Simulation summary

| Formula | Space group | Case | Method | Remark | Result |
|---|---|---|---|---|---|
| GePH₆F | - | 2D form | DFT-LDA | - | mh* (harmonic average over directions) 3.541 mₑ |
| WMoSe₄ | - | 2D form, strained +3% along both in-plane axes | DFT (r2SCAN) | - | mh* (harmonic average over directions) 1.914 mₑ; elastic strain energy 24.75 meV per atom; avg. in-plane σ2D (tension > 0) 4.012 N/m |
| In₂GeSiO₇ | Cm | - | DFT (PBEsol) | doubtful | mh* (harmonic average over directions) 2.295 mₑ |
| Hf2ZrSiO8 | R3m | on the lattice of Hf2ZrTiO8 | DFT (PBE) | - | mh* (harmonic average over directions) 1.358 mₑ |
| InGaScAlO₆ | R3 | -1% [0001] uniaxial strain | DFT-LDA | doubtful | mh* (harmonic average over directions) 2.298 mₑ |
| PbZrO₃ (lead zirconate) | I4/mcm | - | DFT-LDA | - | mh* (harmonic average over directions) 0.803 mₑ |
| SrSi₆N₈ | Imm2 | uniaxial ε_[001] = -4.5%, ε⊥ = 0 | DFT (PBEsol) | doubtful | mh* (harmonic average over directions) 1.322 mₑ |
| ScGaN₂ | P-4m2 | - | GLLB-SC | - | mh* (harmonic average over directions) 1.386 mₑ |
| HfZr₃O₈ | P-4m2 | (001) biaxial strain, ε = +1.6% | PW91 | doubtful | mh* (harmonic average over directions) 1.415 mₑ |
| Y2Sc4InN7 | R3m | - | DFT (PBE) | - | mh* (harmonic average over directions) 0.649 mₑ |
| Ge3Si3N8 | Imm2 | - | PBE+D3 | - | mh* (harmonic average over directions) 0.742 mₑ |
| hexagonal potassium antimonide | - | - | DFT (r2SCAN) | doubtful | mh* (harmonic average over directions) 1.500 mₑ |
| CdMnS2 | Cm | +2.4% uniaxial strain along [100] | PBE+U | - | mh* (harmonic average over directions) 0.472 mₑ; largest local magnetic moment (spin contribution) 4.318 Bohr magnetons |
| scheelite-type sodium perrhenate | - | - | LAK | - | mh* (harmonic average over directions) 2.944 mₑ |
| SnSi₄C₅ | P3m1 | +4.5% [11-20] uniaxial strain | DFT (PBE) | - | mh* (harmonic average over directions) 0.596 mₑ |
| La₂Y₂Lu₂O₉ | P3m1 | uniaxial ε_[0001] = +2.4%, ε⊥ = 0 | DFT (r2SCAN) | doubtful | mh* (harmonic average over directions) 7.195 mₑ |
| SrTiO₃ (strontium titanate) | P4mm | - | DFT (PBEsol) | doubtful | mh* (harmonic average over directions) 1.145 mₑ |
| Mo2S3Se | P21/m | +1% uniaxial strain along [010] | optB88-vdW | - | mh* (harmonic average over directions) 0.749 mₑ |
| 1T-tin disulfide | - | (0001) biaxial strain, ε = +0.8% | DFT-LDA | - | mh* (harmonic average over directions) 0.599 mₑ; elastic strain energy 1.121 meV per atom; mean in-plane stress σ∥ (positive = tensile) 1.050 GPa |
| SnSi₄Ge₅ | I-4 | -1.6% [001] uniaxial strain | DFT (r2SCAN) | - | mh* (harmonic average over directions) 0.150 mₑ; elastic strain energy 2.030 meV per atom; longitudinal stress in uniaxial tension (+) or compression (−) -1.712 GPa |
| Li2SrMgAsPO8 | P3 | - | DFT (PBEsol) | doubtful | mh* (harmonic average over directions) 5.686 mₑ |
| Ga₂BAl₃N₆ | P31m | - | DFT (PBEsol) | - | mh* (harmonic average over directions) 0.589 mₑ |
| NbReS₄ | - | 2D form, strained +2.4% along both in-plane axes | DFT (PBEsol) | - | mh* (harmonic average over directions) 1.289 mₑ |
| h-boron nitride | - | +1.8% [1-100]/[11-20] shear strain | MS2 | doubtful | mh* (harmonic average over directions) 0.999 mₑ |
| Y₃Sc₂Ga₃N₈ | Cm | lattice parameters set to Y₃Sc₂In₃N₈ values | DFT (PBEsol) | - | mh* (harmonic average over directions) 0.509 mₑ |
| MgZn₂S₃ | Cc | +3.6% [001]/[010] shear strain | DFT-LDA | - | mh* (harmonic average over directions) 0.467 mₑ; elastic strain energy 2.703 meV per atom; stress in shear 1.219 GPa |
| BaLaBiCl₈ | C2 | - | vdW-DF-C09 | - | mh* (harmonic average over directions) 1.630 mₑ |
| Hf2ZrSnO8 | Pmm2 | - | RPBE | doubtful | mh* (harmonic average over directions) 1.417 mₑ |
| InBN₂ | P3m1 | - | DFT (PBEsol) | - | mh* (harmonic average over directions) 0.375 mₑ |
| GaS | R3m | +3.6% uniaxial strain along [0001], other dimensions held | PBEsol+D3(BJ) | - | mh* (harmonic average over directions) 0.411 mₑ; elastic strain energy 3.651 meV per atom; longitudinal stress in uniaxial tension (+) or compression (−) 1.383 GPa |
| GeSi₂N₄ | P2₁/m | (010) biaxial strain, ε = +1% | DFT (PBEsol) | - | mh* (harmonic average over directions) 1.208 mₑ |
| GeSi9 | Cm | at 1.5 GPa | DFT (PBEsol) | - | mh* (harmonic average over directions) 0.210 mₑ |